## Sr2InSbO6 (space group C2/m), F substituting for O (3-fold site), 1 in 18
DFT-r2SCAN results
a-axis lattice constant: 10.03 Å
unit-cell parameter b: 5.761 Å
lattice parameter c: 5.804 Å
⟨d⟩ from the doped site to its 2 NNs: 2.235 Å
lattice volume change on a per-atom basis: 2.841 %

## ScInGaN3 (space group C2)
DFT-r2SCAN results
a-axis lattice constant: 5.453 Å
unit-cell parameter b: 9.639 Å
lattice parameter c: 5.403 Å

## vanadyl molybdate (space group P4/n, No. 85)
r2SCAN+rVV10 results
a-axis lattice constant: 6.534 Å
measured: a = 6.608, c = 4.265 Å

## Cu3AsS4 (space group P-43m, No. 215)
DFT-r2SCAN results
a-axis lattice constant: 5.259 Å

## IrRh2Pt (space group P4/mmm)
DFT-r2SCAN results
a-axis lattice constant: 2.715 Å
lattice parameter c: 7.720 Å
volumetric mass density: 17.31 g/cm³
average nearest-neighbour interatomic distance: 2.683 Å
smallest interatomic separation: 2.672 Å

## FrRbO4 (space group C2/m, No. 12), F incorporated on the O sublattice (site 1 of 2), 1/16 substitution
DFT-r2SCAN results
a-axis lattice constant: 8.109 Å
unit-cell parameter b: 4.298 Å
lattice parameter c: 8.503 Å
average distance from the dopant atom to the nearest neighboring atom: 1.490 Å
lattice volume change on a per-atom basis: 1.125 %

## NbNiPt (space group Pmmn)
DFT-PBEsol results
a-axis lattice constant: 3.799 Å
unit-cell parameter b: 8.200 Å
lattice parameter c: 5.460 Å
volumetric mass density: 13.54 g/cm³
average nearest-neighbour interatomic distance: 2.630 Å
average distance d_avg from Nb to the 12 nearest atoms: 2.719 Å

## Tl2PdCl3Br (space group Amm2, No. 38), Se incorporated on the Br sublattice, 1/4 substitution
DFT-r2SCAN results
a-axis lattice constant: 4.223 Å
unit-cell parameter b: 10.31 Å
lattice parameter c: 10.11 Å
average distance from the dopant atom to the nearest neighboring atom: 2.344 Å
lattice volume change on a per-atom basis: -1.187 %

## β1-Cu3Al (space group Fm-3m, No. 225), Pd incorporated on the Al sublattice, 1/8 substitution
DFT-r2SCAN results
a-axis lattice constant: 5.789 Å
⟨d⟩ from the doped site to its 8 NNs: 2.544 Å
lattice volume change on a per-atom basis: 0.381 %

## TaW4MoN6 (space group P3m1, No. 156), As incorporated on the N sublattice (site 2 of 6), 1/24 substitution
DFT-r2SCAN results
a-axis lattice constant: 3.003 Å
lattice parameter c: 18.72 Å
⟨d⟩ from the doped site to its 4 NNs: 2.538 Å
lattice volume change on a per-atom basis: 2.328 %

## ordered Mg0.5Hg0.5Se (space group I-42d, No. 122)
DFT-HSE06 results
a-axis lattice constant: 6.044 Å
lattice parameter c: 12.19 Å
volumetric mass density: 5.709 g/cm³
average nearest-neighbour interatomic distance: 2.602 Å
smallest interatomic separation: 2.578 Å

## Zr3Al2O (space group P4132, No. 213), Cl incorporated on the O sublattice, 1/4 substitution
DFT-r2SCAN results
a-axis lattice constant: 7.460 Å
⟨d⟩ from the doped site to its 6 NNs: 2.482 Å
lattice volume change on a per-atom basis: 3.807 %